DFT results

## third transition state in the aqueous cleavage of the Si-Ge bond of Si(GeH3)(OH)2-GeH3 (a cluster model of SiGe) by F⁻, 3 further explicit waters, etchant at 1 mol/L, associative path; at this point: H transfer
B3LYP-D4/C-PCM results
Si–Ge_LG distance (LG: leaving group): 4.155 angstrom
imaginary frequency magnitude: 1330 cm⁻¹

## RbAg5Se3 (rubidium silver selenide) (#125), r2SCAN structure
r2SCAN + Boltzmann transport with a constant mean free path results
remark: not checked against measurements; its Fermi surface is small, so slight doping could change this greatly
[ρ(B) − ρ(0)]/ρ(0) (orbital, B ⊥ J, mean of three axes, Bλ = 100 T nm): 2.9 %
[ρ(B) − ρ(0)]/ρ(0) (orbital, B ⊥ J, mean of three axes, Bλ = 1000 T nm): 120 %
longitudinal orbital MR (three-axis average, field × mean free path = 100 T nm): 0.87 %
longitudinal orbital MR (three-axis average, field × mean free path = 1000 T nm): 13 %

## bixbyite In2O3 (#206), W atom occupying an In lattice site, on the 24d site with 6 O neighbours at a mean 2.19 Å
r2SCAN results
d_min(W–O), q = +3: 1.88 angstrom
magnitude of the W displacement from its lattice site for defect charge +3: 0.03 angstrom
d_min(W–O), q = +2: 1.92 angstrom
magnitude of the W displacement from its lattice site for defect charge +2: 0.04 angstrom

## rutile SnO2 (P42/mnm), Mg on Sn's site, charge -2, atom: O with 2 Sn at 1.99 to 2.01 Å and 1 Mg at 2.09 Å, 2.1 Å from the defect
PBEsol ΔSCF on r2SCAN geometries results
remark: such values missed their lab check
O 1s binding energy shift with respect to the pristine bulk: -1.43 eV

## InGaZnO4 quenched into the amorphous state at 270 K ps⁻¹, O atom (neighbours Ga at 1.83 Å (which has 4 O), Zn at 1.96 Å (4 O), In at 2.13 Å (6 O)), defect-free, quenched sample 1, 1 eV broadening, energy scale calibrated to ZnO's measured peak
LAK with a full core hole on r2SCAN geometries results
remark: such values missed their lab check; a learned potential made the glass
E_onset (O K-edge, σ = 0.25 Mb): 532.15 eV
centroid energy of the O K-edge absorption spectrum between 528 and 548 eV: 538.23 eV
E_peak (O K-edge XAS, peak 1 of 2): 534.0 eV
O K-edge photoabsorption peak location (no. 2 of 2): 538.2 eV

## amorphous indium gallium zinc oxide with an atomic ratio of In:Ga:Zn = 4:2:3, In atom (bonded to 6 O at 2.07 to 2.35 Å), defect-free, quenched sample 1
HSE06 on r2SCAN geometries results
remark: such values missed their lab check, which had only other elements; a learned potential made the glass
¹¹⁵In quadrupolar coupling constant C_Q: -307 MHz

## reaction Si3H8* + Cl* → SiH3SiH2SiH2* + HCl* on Sc/Si-terminated ScSi(010) (axes c < a < b)
RPBE//rev-vdW-DF2 results
remark: the program warned about an electronic state; freeing the products takes more than this barrier; only an estimate, as no saddle converged; a reactant or product has no intact minimum
activation energy E_a (reference: reactants adsorbed separately): 2.13 eV

## diamond cubic Si (#227), substitutional In, charge 0, spin 1/2, about Cs symmetry, nucleus: Si with 3 Si at 2.33 Å and 1 In at 2.60 Å, with the most spin
DD-PBE0 on HSE06 geometries results
remark: the cell is far too small for this state; the isotropic part lacks core polarization
²⁹Si a_iso: -17.7 MHz
²⁹Si dipolar hyperfine coupling T (A∥ = a_iso + 2T): -15.9 MHz

## amorphous indium gallium zinc oxide with an atomic ratio of In:Ga:Zn = 4:1:1, In atom (bonded to 6 O; 3.34 Å from the defect) at an O vacancy (charge +2; the missing O was bonded to 3 In and 1 Ga; nearest metals Ga at 1.6 Å, In at 2.1 Å, In at 2.5 Å, In at 2.8 Å and In at 3.3 Å)
HSE06 on r2SCAN geometries results
remark: such values missed their lab check, which had only other elements; a learned potential made the glass
¹¹⁵In quadrupolar coupling constant C_Q: -84 MHz

## monoclinic (P21/c) HfO2 with Gd on 6.25% of the cation sites and compensating vacancies on 1.56% of the O sites, clamped to the polar phase's (111) plane at 0% biaxial strain, in its own lowest orientation, one quasi-random Hf30Gd2O63 cell
r2SCAN+rVV10 results
remark: not checked against measurements; the monoclinic phase is strongly distorted; 4f levels left out
computed bandgap (counting any defect levels): 4.46 eV

## oxygen vacancy in amorphous In–Ga–Zn–O (In:Ga:Zn = 1:1:2), mean over sites
HSE06 results
remark: a learned potential made the glass; not checked against measurements
minimum single-hop barrier for vacancy migration, q = +2: 0.69 eV

## Ir(CH2CHCH)(CO)3(ads) → Ir(CO)3(ads) + CH2CHCH(ads) on Ir(111)
optB88-vdW//rev-vdW-DF2 results
remark: the same calculation in rev-vdW-DF2 missed its lab check
forward barrier E_a,fwd, referenced to the adsorbed reactant: 0.04 eV

## aqueous [Cu(OH)(H2O)5]⁺, octahedral, doublet
B3LYP-D4/C-PCM with no outer waters results
length of the Cu–O(H) bond: 1.881 angstrom
shortest Cu–O_w bond distance: 2.039 angstrom
largest Cu–O_w bond distance: 2.335 angstrom

## pristine (001) facet of m-HfO2, surface Hf atom (bonded to 4 O, and to O of the adsorbate; 0.8 Å below the adsorbate-free surface's top heavy atom) beside reacted MeOH (split into CH3O (on Hf) and H (on O)), coverage 0.95 per nm²
r2SCAN ΔSCF on r2SCAN+rVV10 geometries results
remark: its lab check passed, but had no case like this; the surface is metastable, as it has a lower form; other products may be lower; less sure for a transition metal in a compound
hafnium 4f7/2 core-electron binding energy shift (ΔCEBE) from the same level in the substrate: -0.35 eV
Hf 4f7/2 XPS shift due to initial-state effects, measured from the substrate's own peak: -0.63 eV
screening component of the substrate-referenced hafnium 4f7/2 binding-energy shift: 0.28 eV

## CoSi2 (cobalt silicide) (#225), Rh atom occupying a Si lattice site
LAK + defect scattering theory results
remark: not checked against measurements
residual resistivity per atomic percent in the dilute limit: 27.8 μΩ cm per at.%

## Ge-substituted Pca2₁ Hf0.5Zr0.5O2, 6.25% of cation sites, (001) film at -2% biaxial strain, one quasi-random Hf15Zr15Ge2O64 cell, single domain, axis 1 the long one and 3 along the polarization as counted from fluorite
r2SCAN results
remark: not checked against measurements
C44: 90 GPa
C55: 84 GPa
C66: 133 GPa